Formula & Symmetry & Case & Theory & Remark & Result \\
\hline
GaN(0001), with OH on three in four of the top Ga atoms and H2O on the rest & - & surface O atom (bonded to H and Ga; accepting 2 H bonds from O, donating an H bond to F; 0.1 Å below the adsorbate-free surface's top heavy atom) beside reacted MoF6 (turned into F6MoO (with O from the slab, on Ga)), coverage 0.95 per nm² & HSE06 ΔSCF on r2SCAN+rVV10 geometries & its lab check passed, but had no case like this; the slab has an unscreened polarization field; the surface is metastable, as it has a lower form; the slab's own field lowers the top's lines by roughly 0.2 eV against the substrate's; other products may be lower & BE(O 1s) relative to E_vac of the surface prior to adsorption (single-line experimental calibration) 536.13 eV \\
amorphous indium gallium oxide with an atomic In:Ga ratio of 1:1 & - & Ga atom (bonded to 5 O at 1.85 to 2.06 Å), defect-free, quenched sample 8 & r2SCAN with semicore states & such values missed their lab check; a learned potential made the glass & gallium-71 quadrupolar coupling C_Q 11.1 MHz \\
reaction Hf(CH3O)(MeCp)2(NH2)* → Hf(CH3OH)(MeCp)2(NH)* on Hf/N-terminated HfN(100) & - & - & optB88-vdW//rev-vdW-DF2 & this method puts whole depositions too far uphill; a pose with a barely broken bond is lower & reaction energy E_rxn, non-interacting separate adsorbates 2.05 eV \\
hydroxyl-covered (0001) face of alpha-Al2O3 bearing 15.3 bridged OH groups per square nanometre & - & O atom (in C2H6AlO; bonded to C and Al; accepting an H bond from O) of the adsorbed product of the step O-AlMe2* + H2O2 → O-AlMe(OMe)* + H2O (earlier: AlMe3 monomer binds at O-H and loses Me as CH4), coverage 0.73 per nm² & r2SCAN on r2SCAN+rVV10 geometries & the product may have lower forms & net Bader charge of the oxygen atom in the ground state -1.37 e; Bader charge on O in the core-hole state, including the charge of the hole -0.77 e; Bader electrons gained by the adsorbate upon core-hole creation (overestimates the charge transfer) 0.12 \\
Langmuir–Hinshelwood step cyclo[CH(O)CHCH2CH2CHCH](a) + O(a) → cyclo[CH(O)CHCHCH2CHCH](a) + OH(a) over Rh(100) & - & - & harmonic transition-state theory on rev-vdW-DF2 & this method missed its lab check on barriers; a lower minimum than the products' lies just after the saddle & log10 of the site-normalized backward rate constant in s⁻¹ at unit coverages, 300 °C -1.8 \\
interstitial Mo in a-SiN:H with 20 at.% H & - & charge 0, mean over cells & r²SCAN & the glass is a bond-switching model & Bader charge of Mo at the start of migration 1.16 e; M_tot (initial state of migration) 1 Bohr magnetons; Mo nearest-neighbor distance before migration 1.71 angstrom; elastic strain energy of the glass network at the start of migration 7.32 eV \\
CH2NH2(ads) → CH2NH(ads) + H(ads) on Si-terminated Mo5Si3(110) & - & - & r2SCAN+rVV10//rev-vdW-DF2 & the same calculation in rev-vdW-DF2 missed its lab check & transition-state energy relative to the adsorbed reactant 1.03 eV \\
clean tetragonal W2N(001) with the β-Mo2N structure & - & ordered monolayer of the amine C8H19N (R-NH2 → RNH2*, R = octyl), 3.64 molecules per nm², 2 per cell & BEEF-vdW on rev-vdW-DF2 geometries & this kind of calculation missed its lab check; such changes were mostly too negative & overlayer-induced change in work function ΔW -2.21 eV \\
m-zirconium dioxide & - & Y(Zr)–C(O) center, charge -1, on the O site with 4 Zr at 2.15 to 2.27 Å, atom: C with 1 O at 1.57 Å, 3 Zr at 2.09 to 2.32 Å and 1 Y at 2.44 Å, part of the defect & r2SCAN ΔSCF & such values missed their lab check; less sure, as charge may have moved towards the hole & C 1s BE shift referenced to the C_i defect with charge +4 -9.61 eV; final-state screening term in ΔEB(C 1s) relative to C_i(q = +4) -1.30 eV \\
clean Ru(0001) & - & band of the rock of CH3 bonded to Ga (the lower in wavenumber of 2 such; 3 modes per cell) at the reacting site after the step GaMe3 → GaMe2* + Me*, 1.0 nm² cell & r2SCAN+rVV10 & such values missed their lab check in r2SCAN+rVV10; the product may have lower forms & min. harmonic freq. in the band 636 cm^-1; harmonic vibrational frequency of the band's highest mode 669 cm^-1 \\
hydrogen interstitial (H_i) in amorphous In-Sn oxide with In:Sn = 5:1 & - & 155-atom sample no. 1 & HSE06 & a learned potential made the glass; the activation energy is too high, to judge by measurements on In-Ga-Zn oxides & long-range diffusion barrier relative to the most stable site, q = +1 1.39 eV \\
Sc-doped tetragonal (P42/nmc) ZrO2 with Sc on 12.5% of cation sites and compensating vacancies on 3.12% of O sites & - & clamped to the polar phase's (111) plane at 0% biaxial strain, in its own lowest orientation, one quasi-random Zr28Sc4O62 cell & GGA-PBEsol & the same calculation in r2SCAN+rVV10 missed its lab check; the polar phase is strongly distorted & energy relative to the polar o-phase (Pca2_1) film -8.8 meV per formula unit \\
Ge(111) with a monolayer of H (one on each outermost Ge atom) & - & etch step (*Ge)2GeF2 + HF(g) + HF(g) → (*Ge)GeF3 + *GeH + HF(g) (HF breaking the Ge-Ge back bond, with a second HF as the proton's relay; once the site has reacted with 1 HF), 1.25 nm² cell & r2SCAN+rVV10 & - & zero-point energy term ΔZPE in the reaction barrier from the adsorbed state -0.17 eV; zero-point vibrational energy (ZPVE) contribution to the transition state energy relative to isolated reactants -0.01 eV; E_coads(with ZPE) − E_coads(without ZPE) for both molecules before reaction 0.16 eV; change in zero-point energy from isolated reactants to isolated products 0.01 eV \\
GeO2 on Ge(001) & - & Ge atom (bonded to 3 O at 1.75 to 1.77 Å and 1 Ge at 2.51 Å; 1.4 Å from the defect's centre; 2.9 Å into the amorphous GeO2 from the interface) at an O vacancy (charge 0; 1.5 Å into the amorphous GeO2 from the interface) in a stack & r2SCAN ΔSCF on HSE06 geometries & atoms' shifts narrowly missed their lab check; one small model of the interface & Ge 2p BE shift vs. the same atom without the defect -0.67 eV \\
monoclinic hafnia & - & Ca(Hf)–C(O) center, charge -1, spin 1/2, on the O site with 3 Hf at a mean 2.08 Å, about C1 symmetry, nucleus: O with 3 Hf at 2.05 to 2.09 Å, 2.76 Å from the atom with the most spin & HSE06 & - & ¹⁷O hyperfine coupling (Axx + Ayy + Azz)/3 -12.5 MHz; axial component of the ¹⁷O hyperfine tensor, (A∥ − A_iso)/2 -4.60 MHz; integrated spin magnetization in the atom's Voronoi volume 0.029 electrons; integrated s spin density inside the atomic PAW sphere 0.002 electrons; Np↑ − Np↓ in the atom's PAW sphere 0.021 electrons \\
fluorinated (-111) surface of monoclinic HfO2 with 18.3 F atoms per nm² & - & reaction Hf(dmae)* + F* + Hdmae(g) → Hf(dmae)2* + HF(g) (dmae = 2-dimethylaminoethoxide) at a top Hf atom (originally bonded to 6 F; already out on the surface, 6.3 Å from its lattice site), in a rebuilt form of the surface, 1.31 nm² cell & HSE06-D3(BJ)//r2SCAN+rVV10 & not checked against measurements; includes a rearrangement of the surface; the last uptake includes an O atom's return to its site; the surface has many rebuilt forms, and lower ones may exist; the surface is metastable, as it has a lower form & reaction energy of the ligand's uptake -0.95 eV \\
amorphous indium zinc oxide with an atomic In:Zn ratio of 1:1 & - & O atom (bonded to 1 In and 3 Zn; 3.33 Å from the defect) at interstitial H (charge -1; as a hydroxyl; nearest metals Zn at 2.4 Å, Zn at 2.5 Å, Zn at 2.6 Å, Zn at 2.8 Å and In at 3.3 Å) & r²SCAN & not checked against measurements; a learned potential made the glass; it may ionize in a larger cell; metals trap two of the electrons, and in HSE06 such forms are almost never as stable as charge +1; without the cell's charged background, about 0.2 eV higher per unit of positive charge; with the core hole its sign may differ & initial-state O 1s binding energy relative to the average for oxygen in the defect-free film -0.41 eV; initial-state O 1s core-level binding energy shift relative to the same atom in the defect-free structure 0.00 eV \\
Ta-for-W substitution in amorphous Ta40W35Si25 & - & mean over sites & r²SCAN & a learned potential made the glass & Ta Bader charge 0.52 e; atomic volume of Ta from Bader analysis 15.7 Å^3; magnetic moment of the tantalum atom, m(Ta) 0 Bohr magnetons; distance from Ta to its nearest neighbor 2.50 angstrom \\
Co3/(OH + H)/Si(100)-(2×1) (one pair on each dimer, all OH on the same side of the row) & - & lowest form found, including any reaction with the surface & GGA-PBEsol & the same calculation in r2SCAN+rVV10 missed its lab check; an atom lies within the surface; may include a change of the surface itself; the lowest form lies wholly beneath the top layer; it reacts with the surface, and a lower structure may well be missing & −E_form per atom of the adsorbed cluster, relative to isolated adatoms (positive = stable) -0.13 eV \\
gaseous GeF4(thf) & - & name: tetrafluoro(tetrahydrofuran)germanium & G0W0@ωB97X-D3(BJ)//ωB97X-D3(BJ) & not checked against measurements & binding energy of occupied level 24, counted from the highest, with levels of like energy grouped 36.4 eV; binding energy of occupied level 25, counted from the highest, with levels of like energy grouped 37.1 eV \\
WC & P-6m2 & WC-type structure, in shear on (10-11) along [-12-10], other stresses relaxed & r²SCAN & - & d(W–C) of the most stretched bond at shear strain γ = 17.5% 2.448 angstrom; d(W–C) of the most stretched bond at shear strain γ = 19.7% 2.510 angstrom; d(W–C) of the most stretched bond at shear strain γ = 21% 2.547 angstrom; d(W–C) of the most stretched bond at shear strain γ = 22.8% 2.613 angstrom; d(W–C) of the most stretched bond at shear strain γ = 24.5% 2.679 angstrom \\
pentatungsten trisilicide & I4/mcm & W5Si3-type structure, in shear on (010) along [001], other stresses relaxed & r²SCAN & - & strain along the plane normal under 21% shear 1.5 %; strain along the plane normal under 22.6% shear 1.7 %; strain along the plane normal under 24.5% shear 2.0 %; strain along the plane normal under 28% shear 2.5 % \\
Al3Sc & Pm-3m & Re migration by the vacancy mechanism, on Al's site, paired with a vacancy of Al & r²SCAN & this method missed its lab check & extrinsic diffusion activation energy (fixed vacancy concentration) 2.42 eV \\
vitreous MgAl2O4 & - & one Ar atom, at one cell's lowest site, centred 2.15 Å from the nearest atom of the undisturbed glass, closest contact Ar to O 2.59 Å, at rest & r2SCAN+rVV10 & a learned potential made the glass; bonds of the glass change & argon partial charge from Bader analysis -0.07 e; maximum atomic displacement of the glass 0.58 angstrom; distortion energy of the glass matrix 0.67 eV \\
molecule of N2 occupying an interstice in an amorphous oxide of Ga and Zn in the atomic ratio 5:1 & - & mean over sites beside voids & HSE06 + transition-state theory with r2SCAN prefactors & a learned potential made the glass; not checked against measurements; a lower hop is often missed; one hop doesn't show how mobile it is & decimal logarithm of the lowest-barrier N2 hopping rate per second at 100 °C, charge 0 -12.4; decimal logarithm of the lowest-barrier N2 hopping rate per second at 250 °C, charge 0 -5.3; decimal logarithm of the lowest-barrier N2 hopping rate per second at 400 °C, charge 0 -1.4 \\
near-interface Ga vacancy, SiO2 on the polar faces of Al0.25Ga0.75N & - & 5.8 Å into the Al0.25Ga0.75N from interface 1, the metal face, (0001), of Al0.25Ga0.75N against SiO2, at a site bonded to 4 N & TASK & one site in one model; a broken-symmetry spin state; the same calculation in HSE06 missed its lab check & defect transition level (0/-1) above EV of Al0.25Ga0.75N 0.47 eV \\
C_O near the a-SiO2/a-InGaZnO4 interface (model 2) & - & 3.4 Å into the amorphous InGaZnO4 from interface 2 & HISS & one site in one model; the glass itself may hold the carrier; includes a wider rearrangement of the stack; an unsure charge correction; its depth differs with its charge; the same calculation in HSE06 missed its lab check & Et − Ev (+6/+4), a-InGaZnO4 2.62 eV \\
CH3CO* → CH3C* + O* step on a η2-CuAl(001) slab with Al/Cu termination, Miller indices referred to axes b < c < a & - & - & r2SCAN+rVV10//rev-vdW-DF2 & not checked against measurements & reaction energy E_rxn, non-interacting separate adsorbates -0.36 eV \\
amorphous mixed oxide of indium, gallium and zinc in the atomic proportions 3:1:1 & - & O atom (bonded to 2 In and 2 Zn; 2.84 Å from the defect) at an O vacancy holding one H (charge +1; as H on metal; the missing O was bonded to 2 In and 2 Zn; nearest metals Zn at 1.7 Å, Zn at 1.8 Å, In at 2.5 Å, In at 2.7 Å and Zn at 3.6 Å) & r²SCAN & such values missed their lab check; a learned potential made the glass & NQCC C_Q for ¹⁷O 3.04 MHz; EFG asymmetry parameter η 0.79 \\
SiH4(ads) → SiH3(ads) + H(ads) on Si-terminated CoSi2(111), acac-precovered at 3.4 nm⁻² & - & 1.49 nm² cell, acac: acetylacetonate & optB88-vdW//rev-vdW-DF2 & the same calculation in rev-vdW-DF2 missed its lab check on clean surfaces' barriers; the surface itself rearranges; the layer rearranges into a lower form than its reference; the layer has a lower arrangement that the search missed; counts from the reactant's rearranged layer; the top may be too high, as its layer is in a higher form than the reactant's & transition-state energy relative to the adsorbed reactant 1.26 eV \\
aqueous cleavage of the Si-O bond of Si(CH=CH2)(CH3)2-OSiH3 (a cluster model of a silylated oxide or low-k film) by HF with H3O⁺ & - & 3 further explicit waters, etchant at 1 mol/L, its parts already together, direct path with no adduct & r2SCAN-D4/SMD//B3LYP-D4 & this method missed its lab check; the change with temperature is unreliable & per-bond log10 TST rate (rate in s⁻¹) for 1 M preassociated etchant at T = 80 °C -1.1 \\
amorphous mixed oxide of indium, gallium and zinc in the atomic proportions 2:1:2 & - & In atom (bonded to 5 O; 3.91 Å from the defect) at interstitial H (charge -1; as H on metal; nearest metals Zn at 1.7 Å, Zn at 1.7 Å, In at 3.2 Å, In at 3.2 Å and Zn at 3.5 Å) & r²SCAN & not checked against measurements; a learned potential made the glass; usually not the lowest form at this charge; without the cell's charged background, about 0.2 eV higher per unit of positive charge; with the core hole its sign may differ & initial-state In 1s binding energy relative to the average for indium in the defect-free film 0.25 eV; initial-state In 1s core-level binding energy shift relative to the same atom in the defect-free structure 0.01 eV \\